Crystal & Space group & Case & Method & Remark & Surface energy σ [J m-2] \\
\hline
NaLa₂BiSeS & P3̄m1, no. 164 & (011̄2) slab & r²SCAN+rVV10 & - & 0.71 \\
Co₇Pt₆ & R3̄m, no. 166 & (101̄4) slab & r²SCAN & - & 2.05 \\
Te5S & C2 & (100) surface & r²SCAN+rVV10 & - & 0.24 \\
fluorite-type PtAl₂ & - & (110) slab & r²SCAN & - & 1.50 \\
Li₂BeSnTe₄ & I4̄, no. 82 & (112) slab & r²SCAN+rVV10 & - & 0.49 \\
Rb3Au3Zn4 & P21/m & (11-4) surface & r²SCAN & - & 0.43 \\
MnFeSi2 & P21 & (010) surface & r²SCAN & - & 1.89 \\
BiAlSe₂ & R3̄m, no. 166 & (011̄2) slab & r²SCAN+rVV10 & - & 0.37 \\
GaCr₂Te₄ & Fd3̄m, no. 227 & (111) slab & r²SCAN & - & 0.38 \\
AcHgIn & P63mc & (10-13) surface & r²SCAN+rVV10 & - & 1.06 \\
alpha-PbSnF₄ & P4/nmm, no. 129 & (001) slab & r²SCAN+rVV10 & - & 0.17 \\
CuBSe₂ & Pna2₁, no. 33 & (210) slab & r²SCAN & may be polar & 0.37 \\
BaMgPt₂O₆ & P6₃/mcm, no. 193 & (0001) slab & r²SCAN & may be polar & 1.48 \\
Zn₂ZrTiN₄ & Pc, no. 7 & (101) slab & r²SCAN & - & 1.39 \\
KVCl₆ & I4̄, no. 82 & (213) slab & r²SCAN+rVV10 & - & 0.15 \\
NiSO₄ & Cmcm, no. 63 & (112) slab & r²SCAN & - & 0.64 \\
HgInPb₃Bi & P6̄, no. 174 & (112̄2) slab & LDA & - & 0.48 \\
Cs₂TlAs₄P₃ & Cc, no. 9 & (111̄) slab & r²SCAN+rVV10 & - & 0.16 \\
BaLaNb2O3N3 & R3 & (0001) surface & r²SCAN & may be polar & 1.80 \\
monoclinic La₂SiO₅ & - & (010) slab & r²SCAN & - & 0.89 \\
GaAlSi₂Se₂ & P3̄m1, no. 164 & (011̄1) slab & r²SCAN+D4 & - & 0.98 \\
Ge₃Te₅S & Cc, no. 9 & (010) slab & r²SCAN & - & 0.32 \\
Bi₄CuSnIr₇Se₁₁ & R3, no. 146 & (0001) slab & r²SCAN+rVV10 & may be polar & 1.35 \\
W₅Al₃ & P4/mmm, no. 123 & (104) slab & r²SCAN & - & 2.38 \\
Ag₂Be₁₇S₁₈ & P4̄m2, no. 115 & (001) slab & r²SCAN & - & 0.79 \\
TiSi₃C₄ & P3m1, no. 156 & (0001) slab & r²SCAN & may be polar & 3.08 \\
WMo₆ & R3̄m, no. 166 & (101̄4) slab & r²SCAN+D4 & - & 3.58 \\
Cs₃InV₂O₈ & P3̄m1, no. 164 & (011̄1) slab & r²SCAN & - & 0.39 \\
TaIrB₂ & P6̄m2, no. 187 & (112̄2) slab & GGA-PBEsol & - & 1.90 \\
SnTa₂O₆ & P3̄1m, no. 162 & (0001) slab & r²SCAN & may be polar & 0.84 \\
PbRe₄O₁₂ & Im3̄m, no. 229 & (211) slab & r²SCAN & - & 1.10 \\
Mo₂Tc & P4₂/mmc, no. 131 & (113) slab & r²SCAN+rVV10 & - & 3.50 \\